DFT results

a-Si19.5Al8.3La6.5B1.8O63.9 / r2SCAN+rVV10 (remark: a learned potential made the glass; this method failed its lab check; its conductivities tend to be low) / Allen-Feldman thermal conductivity at 300 K: 0.749 W m⁻¹ K⁻¹ / thermal diffusivity coefficient at 300 K: 0.396 mm²/s
amorphous Sb0.08P0.13S0.79 / r2SCAN+rVV10 (remark: a learned potential made the glass; this method failed its lab check; its conductivities tend to be low) / Allen-Feldman thermal conductivity at 300 K: 0.164 W m⁻¹ K⁻¹ / thermal diffusivity coefficient at 300 K: 0.125 mm²/s
amorphous Hf0.67Si0.27Al0.06O1.97 / r2SCAN+rVV10 (remark: a learned potential made the glass; this method failed its lab check; its conductivities tend to be low) / Allen-Feldman thermal conductivity at 300 K: 0.711 W m⁻¹ K⁻¹ / thermal diffusivity coefficient at 300 K: 0.304 mm²/s
amorphous Al0.47Si0.21Hf0.19Ti0.13O1.765 / r2SCAN+rVV10 (remark: a learned potential made the glass; this method failed its lab check; its conductivities tend to be low) / Allen-Feldman thermal conductivity at 300 K: 0.935 W m⁻¹ K⁻¹ / thermal diffusivity coefficient at 300 K: 0.403 mm²/s
amorphous silicon-boron (25 at.% Si and 75 at.% B, mass density 2.494 g cm⁻³) / r2SCAN+rVV10 (remark: a learned potential made the glass; this method failed its lab check; its conductivities tend to be low) / Allen-Feldman thermal conductivity at 300 K: 1.03 W m⁻¹ K⁻¹ / thermal diffusivity coefficient at 300 K: 0.427 mm²/s
amorphous Si29In20Te51 / r2SCAN+rVV10 (remark: a learned potential made the glass; this method failed its lab check; its conductivities tend to be low) / Allen-Feldman thermal conductivity at 300 K: 0.129 W m⁻¹ K⁻¹ / thermal diffusivity coefficient at 300 K: 0.109 mm²/s
amorphous Hf0.95Nb0.05O2.025 / r2SCAN+rVV10 (remark: a learned potential made the glass; this method failed its lab check; its conductivities tend to be low) / Allen-Feldman thermal conductivity at 300 K: 0.887 W m⁻¹ K⁻¹ / thermal diffusivity coefficient at 300 K: 0.343 mm²/s
amorphous Nb0.35Ta0.07Te0.58O2.21 / r2SCAN+rVV10 (remark: a learned potential made the glass; this method failed its lab check; its conductivities tend to be low) / Allen-Feldman thermal conductivity at 300 K: 0.610 W m⁻¹ K⁻¹ / thermal diffusivity coefficient at 300 K: 0.287 mm²/s
amorphous Y0.39Hf0.31Al0.3O1.655 / r2SCAN+rVV10 (remark: a learned potential made the glass; this method failed its lab check; its conductivities tend to be low) / Allen-Feldman thermal conductivity at 300 K: 0.865 W m⁻¹ K⁻¹ / thermal diffusivity coefficient at 300 K: 0.355 mm²/s
amorphous BaO–Bi2O3–SiO2 (28.7 mol% BaO, 27.9 mol% Bi2O3, 43.3 mol% SiO2) / r2SCAN+rVV10 (remark: a learned potential made the glass; this method failed its lab check; its conductivities tend to be low) / Allen-Feldman thermal conductivity at 300 K: 0.445 W m⁻¹ K⁻¹ / thermal diffusivity coefficient at 300 K: 0.239 mm²/s
amorphous HfLaSrOxNy (Hf:La:Sr = 59:32:9, O:N = 70:30) / r2SCAN+rVV10 (remark: a learned potential made the glass; this method failed its lab check; its conductivities tend to be low) / Allen-Feldman thermal conductivity at 300 K: 0.713 W m⁻¹ K⁻¹ / thermal diffusivity coefficient at 300 K: 0.327 mm²/s
amorphous silicon-boron-nitrogen-hydrogen (10 at.% Si, 20 at.% B, 30 at.% N and 40 at.% H, mass density 2.261 g cm⁻³) / r2SCAN+rVV10 (remark: a learned potential made the glass; this method failed its lab check; its conductivities tend to be low) / Allen-Feldman thermal conductivity at 300 K: 0.984 W m⁻¹ K⁻¹ / thermal diffusivity coefficient at 300 K: 0.454 mm²/s
amorphous Ti0.85Hf0.15O2 / r2SCAN+rVV10 (remark: a learned potential made the glass; this method failed its lab check; its conductivities tend to be low) / Allen-Feldman thermal conductivity at 300 K: 1.09 W m⁻¹ K⁻¹ / thermal diffusivity coefficient at 300 K: 0.416 mm²/s
amorphous In0.13Ge0.48Te0.12Se0.27 / r2SCAN+rVV10 (remark: a learned potential made the glass; this method failed its lab check; its conductivities tend to be low) / Allen-Feldman thermal conductivity at 300 K: 0.209 W m⁻¹ K⁻¹ / thermal diffusivity coefficient at 300 K: 0.142 mm²/s
amorphous Sn0.66Hf0.18In0.16O1.92 / r2SCAN+rVV10 (remark: a learned potential made the glass; this method failed its lab check; its conductivities tend to be low) / Allen-Feldman thermal conductivity at 300 K: 0.818 W m⁻¹ K⁻¹ / thermal diffusivity coefficient at 300 K: 0.329 mm²/s
amorphous Ge0.2Se0.71S0.09 / r2SCAN+rVV10 (remark: a learned potential made the glass; this method failed its lab check; its conductivities tend to be low) / Allen-Feldman thermal conductivity at 300 K: 0.132 W m⁻¹ K⁻¹ / thermal diffusivity coefficient at 300 K: 0.104 mm²/s
amorphous Si0.48Te0.23Se0.29 / r2SCAN+rVV10 (remark: a learned potential made the glass; this method failed its lab check; its conductivities tend to be low) / Allen-Feldman thermal conductivity at 300 K: 0.161 W m⁻¹ K⁻¹ / thermal diffusivity coefficient at 300 K: 0.132 mm²/s
amorphous Sn0.71Zn0.22Ga0.07O1.745 / r2SCAN+rVV10 (remark: a learned potential made the glass; this method failed its lab check; its conductivities tend to be low) / Allen-Feldman thermal conductivity at 300 K: 0.791 W m⁻¹ K⁻¹ / thermal diffusivity coefficient at 300 K: 0.318 mm²/s
amorphous Ge0.2Sb0.05Te0.27S0.48 / r2SCAN+rVV10 (remark: a learned potential made the glass; this method failed its lab check; its conductivities tend to be low) / Allen-Feldman thermal conductivity at 300 K: 0.141 W m⁻¹ K⁻¹ / thermal diffusivity coefficient at 300 K: 0.114 mm²/s
amorphous Al0.79Y0.21O1.5 / r2SCAN+rVV10 (remark: a learned potential made the glass; this method failed its lab check; its conductivities tend to be low) / Allen-Feldman thermal conductivity at 300 K: 1.21 W m⁻¹ K⁻¹ / thermal diffusivity coefficient at 300 K: 0.506 mm²/s
amorphous Ge38Sb29Se33 / r2SCAN+rVV10 (remark: a learned potential made the glass; this method failed its lab check; its conductivities tend to be low) / Allen-Feldman thermal conductivity at 300 K: 0.181 W m⁻¹ K⁻¹ / thermal diffusivity coefficient at 300 K: 0.126 mm²/s
amorphous Ge0.23Te0.35Se0.42 / r2SCAN+rVV10 (remark: a learned potential made the glass; this method failed its lab check; its conductivities tend to be low) / Allen-Feldman thermal conductivity at 300 K: 0.122 W m⁻¹ K⁻¹ / thermal diffusivity coefficient at 300 K: 0.101 mm²/s
amorphous Ge0.19Te0.73Se0.08 / r2SCAN+rVV10 (remark: a learned potential made the glass; this method failed its lab check; its conductivities tend to be low) / Allen-Feldman thermal conductivity at 300 K: 0.121 W m⁻¹ K⁻¹ / thermal diffusivity coefficient at 300 K: 0.106 mm²/s
amorphous Ta0.57La0.43O2.07 / r2SCAN+rVV10 (remark: a learned potential made the glass; this method failed its lab check; its conductivities tend to be low) / Allen-Feldman thermal conductivity at 300 K: 0.665 W m⁻¹ K⁻¹ / thermal diffusivity coefficient at 300 K: 0.304 mm²/s
amorphous La0.6Zr0.4O1.7 / r2SCAN+rVV10 (remark: a learned potential made the glass; this method failed its lab check; its conductivities tend to be low) / Allen-Feldman thermal conductivity at 300 K: 0.799 W m⁻¹ K⁻¹ / thermal diffusivity coefficient at 300 K: 0.356 mm²/s
amorphous Ge0.32Se0.63S0.05 / r2SCAN+rVV10 (remark: a learned potential made the glass; this method failed its lab check; its conductivities tend to be low) / Allen-Feldman thermal conductivity at 300 K: 0.152 W m⁻¹ K⁻¹ / thermal diffusivity coefficient at 300 K: 0.120 mm²/s
amorphous Hf0.91La0.09O1.955 / r2SCAN+rVV10 (remark: a learned potential made the glass; this method failed its lab check; its conductivities tend to be low) / Allen-Feldman thermal conductivity at 300 K: 0.835 W m⁻¹ K⁻¹ / thermal diffusivity coefficient at 300 K: 0.333 mm²/s
amorphous Si64N36 at 2.818 g/cm³ / r2SCAN+rVV10 (remark: a learned potential made the glass; this method failed its lab check; its conductivities tend to be low) / Allen-Feldman thermal conductivity at 300 K: 1.00 W m⁻¹ K⁻¹ / thermal diffusivity coefficient at 300 K: 0.505 mm²/s
amorphous Sb34Ge17Se49 / r2SCAN+rVV10 (remark: a learned potential made the glass; this method failed its lab check; its conductivities tend to be low) / Allen-Feldman thermal conductivity at 300 K: 0.160 W m⁻¹ K⁻¹ / thermal diffusivity coefficient at 300 K: 0.119 mm²/s
amorphous La0.5Pb0.5O1.25 / r2SCAN+rVV10 (remark: a learned potential made the glass; the cells have voids; this method failed its lab check; its conductivities tend to be low) / Allen-Feldman thermal conductivity at 300 K: 0.459 W m⁻¹ K⁻¹ / thermal diffusivity coefficient at 300 K: 0.253 mm²/s
amorphous Ti0.69Nb0.19Bi0.12O2.035 / r2SCAN+rVV10 (remark: a learned potential made the glass; this method failed its lab check; its conductivities tend to be low) / Allen-Feldman thermal conductivity at 300 K: 0.996 W m⁻¹ K⁻¹ / thermal diffusivity coefficient at 300 K: 0.398 mm²/s
amorphous Si57C43 at 2.589 g/cm³ / r2SCAN+rVV10 (remark: a learned potential made the glass; this method failed its lab check; its conductivities tend to be low) / Allen-Feldman thermal conductivity at 300 K: 1.08 W m⁻¹ K⁻¹ / thermal diffusivity coefficient at 300 K: 0.552 mm²/s